DFT results

With r2SCAN+rVV10, we obtain for a surface O atom (bonded to Si, and to Ta of the adsorbate; 0.3 Å below the adsorbate-free surface's top heavy atom) beside the adsorbed product of the step O-H* + TaCl5 → O-TaCl4* + HCl on α-cristobalite SiO2(101) with 4.9 single silanols per nm² (coverage 0.61 per nm²) (remark: the product may have lower forms) a d_O-Si of 1.64 angstrom and a bond length between surface O and adsorbate Ta of 1.90 angstrom.